DFT-r2SCAN predicts that the Mössbauer hyperfine parameters of 119Sn in orthorhombic NaCuSnO3 (Pnma, orthorhombic) has a δ_IS (Sn, rel. to CaSnO3 or SnO2) of 0.30 mm/s, a tin quadrupole splitting Δ of -0.93 mm/s, an EFG V_zz (Sn) of 9.94 ×10²¹ V/m² and a Sn quadrupolar asymmetry parameter η_Q of 0.89.
r²SCAN+rVV10 predicts that the 119Sn Mössbauer spectrum of Mg3SnTe4 (P2/c) has a δ_IS (Sn, rel. to CaSnO3 or SnO2) of 3.70 mm/s, a tin quadrupole splitting Δ of -0.08 mm/s, an EFG V_zz (Sn) of 0.98 ×10²¹ V/m² and a Sn quadrupolar asymmetry parameter η_Q of 0.16.
DFT-r2SCAN gives the Mössbauer hyperfine parameters of 119Sn in tetragonal Mg5PdSn (P4/mmm, tetragonal) a δ_IS (Sn, rel. to CaSnO3 or SnO2) of 1.94 mm/s, a tin quadrupole splitting Δ of -1.03 mm/s, an EFG V_zz (Sn) of 12.4 ×10²¹ V/m² and a Sn quadrupolar asymmetry parameter η_Q of 0.00.
DFT-r2SCAN gives the Mössbauer hyperfine parameters of 119Sn in tetragonal Ca3In12Sn (P4/mmm, tetragonal) a δ_IS (Sn, rel. to CaSnO3 or SnO2) of 2.94 mm/s, a tin quadrupole splitting Δ of -0.48 mm/s, an EFG V_zz (Sn) of 5.81 ×10²¹ V/m² and a Sn quadrupolar asymmetry parameter η_Q of 0.00.
DFT-r2SCAN gives the 119Sn Mössbauer spectrum of antiperovskite Fe3SnN (Pm-3m) a δ_IS (Sn, rel. to CaSnO3 or SnO2) of 1.74 mm/s and a tin quadrupole splitting Δ of 0.00 mm/s.
DFT-r2SCAN gives the Mössbauer hyperfine parameters of 119Sn in tetragonal Mg4GaSn2 (I4/mmm, tetragonal) a δ_IS (Sn, rel. to CaSnO3 or SnO2) of 2.18 mm/s, a tin quadrupole splitting Δ of 1.22 mm/s, an EFG V_zz (Sn) of -14.6 ×10²¹ V/m² and a Sn quadrupolar asymmetry parameter η_Q of 0.14.
DFT-r2SCAN predicts that the Mössbauer hyperfine parameters of 119Sn in cubic Zr3Sn (Pm-3m, cubic) has a δ_IS (Sn, rel. to CaSnO3 or SnO2) of 1.46 mm/s and a tin quadrupole splitting Δ of 0.00 mm/s.
DFT-r2SCAN gives the 119Sn Mössbauer spectrum of CaRh3Sn2 (P6mm) a δ_IS (Sn, rel. to CaSnO3 or SnO2) of 1.63 mm/s, a tin quadrupole splitting Δ of 1.57 mm/s, an EFG V_zz (Sn) of -19.0 ×10²¹ V/m² and a Sn quadrupolar asymmetry parameter η_Q of 0.00.
DFT-r2SCAN predicts that the Mössbauer hyperfine parameters of 119Sn in tetragonal Pt5SnP (P4/mmm, tetragonal) has a δ_IS (Sn, rel. to CaSnO3 or SnO2) of 1.33 mm/s, a tin quadrupole splitting Δ of -0.43 mm/s, an EFG V_zz (Sn) of 5.19 ×10²¹ V/m² and a Sn quadrupolar asymmetry parameter η_Q of 0.00.
DFT-r2SCAN gives the 119Sn Mössbauer spectrum of RhSn4 (Ccce) a δ_IS (Sn, rel. to CaSnO3 or SnO2) of 2.28 mm/s, a tin quadrupole splitting Δ of -0.99 mm/s, an EFG V_zz (Sn) of 11.0 ×10²¹ V/m² and a Sn quadrupolar asymmetry parameter η_Q of 0.73.
r²SCAN+rVV10 gives the Mössbauer hyperfine parameters of 119Sn in orthorhombic CaSnBi (Cmcm, orthorhombic) a δ_IS (Sn, rel. to CaSnO3 or SnO2) of 2.48 mm/s, a tin quadrupole splitting Δ of 0.58 mm/s, an EFG V_zz (Sn) of -6.90 ×10²¹ V/m² and a Sn quadrupolar asymmetry parameter η_Q of 0.27.
DFT-r2SCAN predicts that the 119Sn Mössbauer spectrum of SrCu4Sn (F-43m) has a δ_IS (Sn, rel. to CaSnO3 or SnO2) of 1.84 mm/s and a tin quadrupole splitting Δ of 0.00 mm/s.
r²SCAN+rVV10 predicts that the 119Sn Mössbauer spectrum of BiInSnCl6 (P-31c) has a δ_IS (Sn, rel. to CaSnO3 or SnO2) of 4.41 mm/s, a tin quadrupole splitting Δ of -0.14 mm/s, an EFG V_zz (Sn) of 1.70 ×10²¹ V/m² and a Sn quadrupolar asymmetry parameter η_Q of 0.00.
DFT-r2SCAN gives the 119Sn Mössbauer spectrum of Li2MnSnS4 (Pc) a δ_IS (Sn, rel. to CaSnO3 or SnO2) of 1.31 mm/s, a tin quadrupole splitting Δ of -0.07 mm/s, an EFG V_zz (Sn) of 0.84 ×10²¹ V/m² and a Sn quadrupolar asymmetry parameter η_Q of 0.59.
DFT-r2SCAN predicts that the 119Sn Mössbauer spectrum of MgNi6Sn (P-6m2) has a δ_IS (Sn, rel. to CaSnO3 or SnO2) of 1.27 mm/s, a tin quadrupole splitting Δ of -0.11 mm/s, an EFG V_zz (Sn) of 1.17 ×10²¹ V/m² and a Sn quadrupolar asymmetry parameter η_Q of 0.74.
DFT-r2SCAN gives the Mössbauer hyperfine parameters of 119Sn in hexagonal BaSr2Sn6 (P6/mmm, hexagonal) a δ_IS (Sn, rel. to CaSnO3 or SnO2) of 2.32 mm/s, a tin quadrupole splitting Δ of 0.84 mm/s, an EFG V_zz (Sn) of -10.1 ×10²¹ V/m² and a Sn quadrupolar asymmetry parameter η_Q of 0.15.
DFT-r2SCAN predicts that the Mössbauer hyperfine parameters of 119Sn in orthorhombic RhPt3Sn (Cmcm, orthorhombic) has a δ_IS (Sn, rel. to CaSnO3 or SnO2) of 1.15 mm/s, a tin quadrupole splitting Δ of 0.11 mm/s, an EFG V_zz (Sn) of -1.21 ×10²¹ V/m² and a Sn quadrupolar asymmetry parameter η_Q of 0.80.
r²SCAN+rVV10 predicts that the Mössbauer hyperfine parameters of 119Sn in trigonal TlCrSnBr6 (P312, trigonal) has a δ_IS (Sn, rel. to CaSnO3 or SnO2) of 4.22 mm/s, a tin quadrupole splitting Δ of -0.23 mm/s, an EFG V_zz (Sn) of 2.83 ×10²¹ V/m² and a Sn quadrupolar asymmetry parameter η_Q of 0.03.
DFT-r2SCAN predicts that the Mössbauer hyperfine parameters of 119Sn in tetragonal Pt2NiSn (I4/mmm, tetragonal) has a δ_IS (Sn, rel. to CaSnO3 or SnO2) of 1.13 mm/s, a tin quadrupole splitting Δ of 0.21 mm/s, an EFG V_zz (Sn) of -2.52 ×10²¹ V/m² and a Sn quadrupolar asymmetry parameter η_Q of 0.00.
r²SCAN+rVV10 predicts that the 119Sn Mössbauer spectrum of Rb2Cd3Sn2S8 (P-1) has a δ_IS (Sn, rel. to CaSnO3 or SnO2) of 1.35 mm/s, a tin quadrupole splitting Δ of -0.84 mm/s, an EFG V_zz (Sn) of 9.49 ×10²¹ V/m² and a Sn quadrupolar asymmetry parameter η_Q of 0.66.
r²SCAN+rVV10 gives the 119Sn Mössbauer spectrum of CsErSnI6 (P312) a δ_IS (Sn, rel. to CaSnO3 or SnO2) of 4.03 mm/s, a tin quadrupole splitting Δ of 0.05 mm/s, an EFG V_zz (Sn) of -0.63 ×10²¹ V/m² and a Sn quadrupolar asymmetry parameter η_Q of 0.00.
DFT-r2SCAN gives the Mössbauer hyperfine parameters of 119Sn in cubic ordered Ba0.5Ca0.5Sn2 (F-43m, cubic) a δ_IS (Sn, rel. to CaSnO3 or SnO2) of 2.46 mm/s, a tin quadrupole splitting Δ of -0.83 mm/s, an EFG V_zz (Sn) of 10.1 ×10²¹ V/m² and a Sn quadrupolar asymmetry parameter η_Q of 0.00.
DFT-r2SCAN gives the 119Sn Mössbauer spectrum of Zr2Zn2Sn (Cmmm) a δ_IS (Sn, rel. to CaSnO3 or SnO2) of 1.61 mm/s, a tin quadrupole splitting Δ of 1.19 mm/s, an EFG V_zz (Sn) of 12.5 ×10²¹ V/m² and a Sn quadrupolar asymmetry parameter η_Q of 1.
DFT-r2SCAN predicts that the 119Sn Mössbauer spectrum of Pd4In3Sn (Im-3m) has a δ_IS (Sn, rel. to CaSnO3 or SnO2) of 1.68 mm/s and a tin quadrupole splitting Δ of 0.00 mm/s.
DFT-r2SCAN predicts that the Mössbauer hyperfine parameters of 119Sn in tetragonal Sr3SnBr4F4 (P4mm, tetragonal) has a δ_IS (Sn, rel. to CaSnO3 or SnO2) of 4.43 mm/s, a tin quadrupole splitting Δ of -0.29 mm/s, an EFG V_zz (Sn) of 3.54 ×10²¹ V/m² and a Sn quadrupolar asymmetry parameter η_Q of 0.00.
DFT-r2SCAN predicts that the 119Sn Mössbauer spectrum of Sc3Zn2Sn (Cmmm) has a δ_IS (Sn, rel. to CaSnO3 or SnO2) of 1.86 mm/s, a tin quadrupole splitting Δ of -0.56 mm/s, an EFG V_zz (Sn) of 5.90 ×10²¹ V/m² and a Sn quadrupolar asymmetry parameter η_Q of 0.97.
DFT-r2SCAN gives the Mössbauer hyperfine parameters of 119Sn in cubic TaSn (P2_13, cubic) a δ_IS (Sn, rel. to CaSnO3 or SnO2) of 1.66 mm/s, a tin quadrupole splitting Δ of 0.98 mm/s, an EFG V_zz (Sn) of -11.9 ×10²¹ V/m² and a Sn quadrupolar asymmetry parameter η_Q of 0.00.
DFT-r2SCAN predicts that the Mössbauer hyperfine parameters of 119Sn in tetragonal Y2Sc2Sn2N (I4/mmm, tetragonal) has a δ_IS (Sn, rel. to CaSnO3 or SnO2) of 1.74 mm/s, a tin quadrupole splitting Δ of 0.03 mm/s, an EFG V_zz (Sn) of -0.34 ×10²¹ V/m² and a Sn quadrupolar asymmetry parameter η_Q of 0.00.
DFT-r2SCAN predicts that the Mössbauer hyperfine parameters of 119Sn in hexagonal Sr2Mg6Sn3 (P-62m, hexagonal) has a δ_IS (Sn, rel. to CaSnO3 or SnO2) of 1.89 mm/s, a tin quadrupole splitting Δ of 0.55 mm/s, an EFG V_zz (Sn) of -5.99 ×10²¹ V/m² and a Sn quadrupolar asymmetry parameter η_Q of 0.80.
DFT-r2SCAN predicts that the Mössbauer hyperfine parameters of 119Sn in orthorhombic Au4Al3Sn (Pmm2, orthorhombic) has a δ_IS (Sn, rel. to CaSnO3 or SnO2) of 2.22 mm/s, a tin quadrupole splitting Δ of 0.57 mm/s, an EFG V_zz (Sn) of -6.12 ×10²¹ V/m² and a Sn quadrupolar asymmetry parameter η_Q of 0.87.
DFT-r2SCAN gives the Mössbauer hyperfine parameters of 119Sn in tetragonal BaPd2SnSb (P4/nmm, tetragonal) a δ_IS (Sn, rel. to CaSnO3 or SnO2) of 1.91 mm/s, a tin quadrupole splitting Δ of 0.25 mm/s, an EFG V_zz (Sn) of -3.03 ×10²¹ V/m² and a Sn quadrupolar asymmetry parameter η_Q of 0.00.
DFT-r2SCAN predicts that the Mössbauer hyperfine parameters of 119Sn in pyrochlore Sn2Ta2O7 has a δ_IS (Sn, rel. to CaSnO3 or SnO2) of 4.33 mm/s, a tin quadrupole splitting Δ of 2.06 mm/s, an EFG V_zz (Sn) of -24.9 ×10²¹ V/m² and a Sn quadrupolar asymmetry parameter η_Q of 0.00.